Negative charge carriers (e⁻) in Y3WB7 (Cmcm, no. 63) was studied in HSE06 + spin-orbit coupling, where its thermopower S with 1e+18 carriers/cm³ at 600 K equals -15 μV/K, its thermopower S with 1e+19 carriers/cm³ at 600 K equals -16 μV/K, its thermopower S with 1e+20 carriers/cm³ at 600 K equals -23 μV/K and its thermopower S with 1e+21 carriers/cm³ at 600 K equals -48 μV/K.
Within r²SCAN + spin-orbit coupling, valence-band holes in CaZn2P2 (P-3m1, no. 164) (remark: The undoped crystal's own electrons and holes change the coefficient by 10 μV/K or more up to 10¹⁸ per cm³ at 900 K, and the second set's often at heavier doping and lower temperature too. Those values hang on the gap, and on giving electrons and holes the same relaxation time. r2SCAN usually makes a gap too narrow. HSE06 gives these bands a gap of 1.51 eV) is found to have a thermopower S with 1e+18 carriers/cm³ at 600 K of 561 μV/K, a thermopower S with 1e+19 carriers/cm³ at 600 K of 365 μV/K, a thermopower S with 1e+20 carriers/cm³ at 600 K of 187 μV/K and a thermopower S with 1e+21 carriers/cm³ at 600 K of 62 μV/K.
Within r²SCAN + spin-orbit coupling, valence-band holes in TiRuSi (Pnma, no. 62) (remark: The undoped crystal's own electrons and holes change the coefficient by 10 μV/K or more up to 10²¹ per cm³ at 300 K, up to 10²¹ at 600 K and up to 10²¹ at 900 K, and the second set's often at heavier doping and lower temperature too. Those values, of which some even have their sign reversed, hang on the overlap, and on giving electrons and holes the same relaxation time. HSE06 gives these bands no gap) is found to have a thermopower S with 1e+18 carriers/cm³ at 600 K of -30 μV/K, a thermopower S with 1e+19 carriers/cm³ at 600 K of -30 μV/K, a thermopower S with 1e+20 carriers/cm³ at 600 K of -26 μV/K and a thermopower S with 1e+21 carriers/cm³ at 600 K of 16 μV/K.
Within r²SCAN + spin-orbit coupling, electrons in Zr2RuPdSb2 (I-42d) (remark: The undoped crystal's own electrons and holes change the coefficient by 10 μV/K or more up to 10¹⁸ per cm³ at 900 K, and the second set's often at heavier doping and lower temperature too. Those values hang on the gap, and on giving electrons and holes the same relaxation time. HSE06 gives these bands a gap of 1.14 eV) is found to have a thermopower S with 1e+18 carriers/cm³ at 600 K of -623 μV/K, a thermopower S with 1e+19 carriers/cm³ at 600 K of -426 μV/K, a thermopower S with 1e+20 carriers/cm³ at 600 K of -234 μV/K and a thermopower S with 1e+21 carriers/cm³ at 600 K of -83 μV/K.
Within r²SCAN + spin-orbit coupling, electrons in Ba3BiN (P63/mmc) (remark: The undoped crystal's own electrons and holes change the coefficient by 10 μV/K or more up to 10¹⁸ per cm³ at 900 K, and the second set's often at heavier doping and lower temperature too. Those values hang on the gap, and on giving electrons and holes the same relaxation time. r2SCAN usually makes a gap too narrow. HSE06 gives these bands a gap of 0.99 eV) is found to have a thermopower S with 1e+18 carriers/cm³ at 600 K of -574 μV/K, a thermopower S with 1e+19 carriers/cm³ at 600 K of -379 μV/K, a thermopower S with 1e+20 carriers/cm³ at 600 K of -201 μV/K and a thermopower S with 1e+21 carriers/cm³ at 600 K of -92 μV/K.
Valence-band holes in MgPt3O6 (Cmmm, no. 65) was studied in HSE06 + spin-orbit coupling, where its thermopower S with 1e+18 carriers/cm³ at 600 K equals 712 μV/K, its thermopower S with 1e+19 carriers/cm³ at 600 K equals 513 μV/K, its thermopower S with 1e+20 carriers/cm³ at 600 K equals 313 μV/K and its thermopower S with 1e+21 carriers/cm³ at 600 K equals 100 μV/K.
Negative charge carriers (e⁻) in Mg3CdO4 (Pmn2_1, no. 31) was studied in HSE06 + spin-orbit coupling, where its thermopower S with 1e+18 carriers/cm³ at 600 K equals -448 μV/K, its thermopower S with 1e+19 carriers/cm³ at 600 K equals -254 μV/K and its thermopower S with 1e+20 carriers/cm³ at 600 K equals -94 μV/K.
Within r²SCAN + spin-orbit coupling, negative charge carriers (e⁻) in Ge3TeSe2 (P2_1/m, no. 11) (remark: The undoped crystal's own electrons and holes change the coefficient by 10 μV/K or more up to 10¹⁸ per cm³ at 300 K, up to 10¹⁹ at 600 K and up to 10²⁰ at 900 K, and the second set's often at heavier doping and lower temperature too. Those values hang on the gap, and on giving electrons and holes the same relaxation time. r2SCAN usually makes a gap too narrow. HSE06 gives these bands a gap of 0.42 eV) is found to have a thermopower S with 1e+18 carriers/cm³ at 600 K of -169 μV/K, a thermopower S with 1e+19 carriers/cm³ at 600 K of -256 μV/K, a thermopower S with 1e+20 carriers/cm³ at 600 K of -144 μV/K and a thermopower S with 1e+21 carriers/cm³ at 600 K of -91 μV/K.